Calculated properties

orthorhombic Ni5Al3Ge2 [Cmcm] by r²SCAN → imaginary dielectric function ε2 (interband only) at 0.5 eV 48, imaginary dielectric function ε2 (interband only) at 0.75 eV 37, imaginary dielectric function ε2 (interband only) at 1 eV 34, imaginary dielectric function ε2 (interband only) at 1.25 eV 22, imaginary dielectric function ε2 (interband only) at 1.5 eV 17, imaginary dielectric function ε2 (interband only) at 2 eV 13
orthorhombic YScPd2Al4 [Amm2] by r²SCAN → imaginary dielectric function ε2 (interband only) at 3 eV 10, imaginary dielectric function ε2 (interband only) at 5 eV 9.8
eta-Ti3NiAl2O by r²SCAN → imaginary dielectric function ε2 (interband only) at 0.5 eV 61, imaginary dielectric function ε2 (interband only) at 0.75 eV 70, imaginary dielectric function ε2 (interband only) at 1 eV 28, imaginary dielectric function ε2 (interband only) at 1.25 eV 23, imaginary dielectric function ε2 (interband only) at 1.5 eV 25, imaginary dielectric function ε2 (interband only) at 2 eV 18
monoclinic SnAsSe4 [C2/m] by r2SCAN+rVV10 → imaginary dielectric function ε2 (interband only) at 0.5 eV 2.6, imaginary dielectric function ε2 (interband only) at 0.75 eV 6.6, imaginary dielectric function ε2 (interband only) at 1 eV 7.4, imaginary dielectric function ε2 (interband only) at 1.25 eV 6.4, imaginary dielectric function ε2 (interband only) at 1.5 eV 7.6, imaginary dielectric function ε2 (interband only) at 2 eV 4.9
orthorhombic ScZr2Cu4Si4 [Immm] by r²SCAN → imaginary dielectric function ε2 (interband only) at 0.5 eV 49, imaginary dielectric function ε2 (interband only) at 0.75 eV 21, imaginary dielectric function ε2 (interband only) at 1 eV 18, imaginary dielectric function ε2 (interband only) at 1.25 eV 18, imaginary dielectric function ε2 (interband only) at 1.5 eV 21, imaginary dielectric function ε2 (interband only) at 2 eV 22
tetragonal TiNbVZn [P4mm] by r²SCAN → imaginary dielectric function ε2 (interband only) at 3 eV 23, imaginary dielectric function ε2 (interband only) at 5 eV 8.4
tetragonal ScNiBC [P4/nmm] by r²SCAN → imaginary dielectric function ε2 (interband only) at 0.5 eV 23, imaginary dielectric function ε2 (interband only) at 0.75 eV 34, imaginary dielectric function ε2 (interband only) at 1 eV 27, imaginary dielectric function ε2 (interband only) at 1.25 eV 27, imaginary dielectric function ε2 (interband only) at 1.5 eV 23, imaginary dielectric function ε2 (interband only) at 2 eV 19
orthorhombic CuAu3Ga2 [Pmmn] by r²SCAN → imaginary dielectric function ε2 (interband only) at 3 eV 12, imaginary dielectric function ε2 (interband only) at 5 eV 5.4
Sr2Pt4Ge3Si [P-4m2] by r²SCAN → imaginary dielectric function ε2 (interband only) at 3 eV 7.1, imaginary dielectric function ε2 (interband only) at 5 eV 5.8
orthorhombic CaCu2 [Imma] by r²SCAN → imaginary dielectric function ε2 (interband only) at 0.5 eV 46, imaginary dielectric function ε2 (interband only) at 0.75 eV 44, imaginary dielectric function ε2 (interband only) at 1 eV 25, imaginary dielectric function ε2 (interband only) at 1.25 eV 21, imaginary dielectric function ε2 (interband only) at 1.5 eV 20, imaginary dielectric function ε2 (interband only) at 2 eV 16
cubic Sc3ZrN3 [I-43m] by r²SCAN → imaginary dielectric function ε2 (interband only) at 0.5 eV 50, imaginary dielectric function ε2 (interband only) at 0.75 eV 28, imaginary dielectric function ε2 (interband only) at 1 eV 22, imaginary dielectric function ε2 (interband only) at 1.25 eV 19, imaginary dielectric function ε2 (interband only) at 1.5 eV 13, imaginary dielectric function ε2 (interband only) at 2 eV 8.3
rhombohedral SrNi2Sn [R-3m] by r²SCAN → imaginary dielectric function ε2 (interband only) at 0.5 eV 1.9, imaginary dielectric function ε2 (interband only) at 0.75 eV 2.5, imaginary dielectric function ε2 (interband only) at 1 eV 5.8, imaginary dielectric function ε2 (interband only) at 1.25 eV 15, imaginary dielectric function ε2 (interband only) at 1.5 eV 11, imaginary dielectric function ε2 (interband only) at 2 eV 9.7
cubic Dy4CoCd [F-43m] by r²SCAN → imaginary dielectric function ε2 (interband only) at 0.5 eV 77, imaginary dielectric function ε2 (interband only) at 0.75 eV 49, imaginary dielectric function ε2 (interband only) at 1 eV 41, imaginary dielectric function ε2 (interband only) at 1.25 eV 34, imaginary dielectric function ε2 (interband only) at 1.5 eV 25, imaginary dielectric function ε2 (interband only) at 2 eV 19
orthorhombic NiRuZnGa [Pmmm] by r²SCAN → imaginary dielectric function ε2 (interband only) at 0.5 eV 25, imaginary dielectric function ε2 (interband only) at 0.75 eV 26, imaginary dielectric function ε2 (interband only) at 1 eV 23, imaginary dielectric function ε2 (interband only) at 1.25 eV 20, imaginary dielectric function ε2 (interband only) at 1.5 eV 21, imaginary dielectric function ε2 (interband only) at 2 eV 19
tetragonal MgHf2Ir2 [P4/mbm] by r²SCAN → imaginary dielectric function ε2 (interband only) at 0.5 eV 55, imaginary dielectric function ε2 (interband only) at 0.75 eV 33, imaginary dielectric function ε2 (interband only) at 1 eV 25, imaginary dielectric function ε2 (interband only) at 1.25 eV 18, imaginary dielectric function ε2 (interband only) at 1.5 eV 17, imaginary dielectric function ε2 (interband only) at 2 eV 15
tetragonal Ti2FePt [P4/mmm] by r²SCAN → imaginary dielectric function ε2 (interband only) at 3 eV 17, imaginary dielectric function ε2 (interband only) at 5 eV 12
YMg3Rh [P21/m] by r²SCAN → imaginary dielectric function ε2 (interband only) at 3 eV 9.5, imaginary dielectric function ε2 (interband only) at 5 eV 3.9
cubic YPd4In [F-43m] by r²SCAN → imaginary dielectric function ε2 (interband only) at 3 eV 9.9, imaginary dielectric function ε2 (interband only) at 5 eV 7.6
tetragonal Sr2Zn3SnGe4 [P-4m2] by r²SCAN → imaginary dielectric function ε2 (interband only) at 0.5 eV 15, imaginary dielectric function ε2 (interband only) at 0.75 eV 10, imaginary dielectric function ε2 (interband only) at 1 eV 14, imaginary dielectric function ε2 (interband only) at 1.25 eV 20, imaginary dielectric function ε2 (interband only) at 1.5 eV 20, imaginary dielectric function ε2 (interband only) at 2 eV 21
orthorhombic V12GaAs3 [Pmmm] by r²SCAN → imaginary dielectric function ε2 (interband only) at 3 eV 22, imaginary dielectric function ε2 (interband only) at 5 eV 9.5
monoclinic Sc3BiAsO [P21/m] by r²SCAN → imaginary dielectric function ε2 (interband only) at 0.5 eV 22, imaginary dielectric function ε2 (interband only) at 0.75 eV 13, imaginary dielectric function ε2 (interband only) at 1 eV 7.1, imaginary dielectric function ε2 (interband only) at 1.25 eV 5.3, imaginary dielectric function ε2 (interband only) at 1.5 eV 5.9, imaginary dielectric function ε2 (interband only) at 2 eV 9.6
monoclinic Ca3Ru2Ge4 [C2/m] by r²SCAN → imaginary dielectric function ε2 (interband only) at 0.5 eV 40, imaginary dielectric function ε2 (interband only) at 0.75 eV 38, imaginary dielectric function ε2 (interband only) at 1 eV 29, imaginary dielectric function ε2 (interband only) at 1.25 eV 20, imaginary dielectric function ε2 (interband only) at 1.5 eV 16, imaginary dielectric function ε2 (interband only) at 2 eV 13
orthorhombic CeIrSi2 [Cmcm] by r²SCAN → imaginary dielectric function ε2 (interband only) at 3 eV 10, imaginary dielectric function ε2 (interband only) at 5 eV 10
hexagonal YRh2Sn [P63/mmc] by r²SCAN → imaginary dielectric function ε2 (interband only) at 3 eV 8.7, imaginary dielectric function ε2 (interband only) at 5 eV 8.8
tetragonal SrNbIr [P4/nmm] by r²SCAN → imaginary dielectric function ε2 (interband only) at 0.5 eV 23, imaginary dielectric function ε2 (interband only) at 0.75 eV 10, imaginary dielectric function ε2 (interband only) at 1 eV 9.3, imaginary dielectric function ε2 (interband only) at 1.25 eV 6.9, imaginary dielectric function ε2 (interband only) at 1.5 eV 9.2, imaginary dielectric function ε2 (interband only) at 2 eV 13
orthorhombic Sc3IrGaAl2Ge2 [Amm2] by r²SCAN → imaginary dielectric function ε2 (interband only) at 3 eV 19, imaginary dielectric function ε2 (interband only) at 5 eV 9.9
trigonal Sc4Mg3In2 [P-3m1] by r²SCAN → imaginary dielectric function ε2 (interband only) at 0.5 eV 69, imaginary dielectric function ε2 (interband only) at 0.75 eV 46, imaginary dielectric function ε2 (interband only) at 1 eV 32, imaginary dielectric function ε2 (interband only) at 1.25 eV 32, imaginary dielectric function ε2 (interband only) at 1.5 eV 28, imaginary dielectric function ε2 (interband only) at 2 eV 16
SrMgGa [C2/m] by r²SCAN → imaginary dielectric function ε2 (interband only) at 0.5 eV 30, imaginary dielectric function ε2 (interband only) at 0.75 eV 24, imaginary dielectric function ε2 (interband only) at 1 eV 27, imaginary dielectric function ε2 (interband only) at 1.25 eV 25, imaginary dielectric function ε2 (interband only) at 1.5 eV 21, imaginary dielectric function ε2 (interband only) at 2 eV 18
rhombohedral Na6PdAu2 [R-3m] by r²SCAN → imaginary dielectric function ε2 (interband only) at 3 eV 3.0, imaginary dielectric function ε2 (interband only) at 5 eV 2.0
hexagonal LaPt3In3 [P63/m] by r²SCAN → imaginary dielectric function ε2 (interband only) at 0.5 eV 73, imaginary dielectric function ε2 (interband only) at 0.75 eV 59, imaginary dielectric function ε2 (interband only) at 1 eV 56, imaginary dielectric function ε2 (interband only) at 1.25 eV 30, imaginary dielectric function ε2 (interband only) at 1.5 eV 22, imaginary dielectric function ε2 (interband only) at 2 eV 14
orthorhombic InSe [Pmmn] by r2SCAN+rVV10 → imaginary dielectric function ε2 (interband only) at 3 eV 11, imaginary dielectric function ε2 (interband only) at 5 eV 8.7
W3Te4 [R-3] by r2SCAN+rVV10 → imaginary dielectric function ε2 (interband only) at 3 eV 11, imaginary dielectric function ε2 (interband only) at 5 eV 14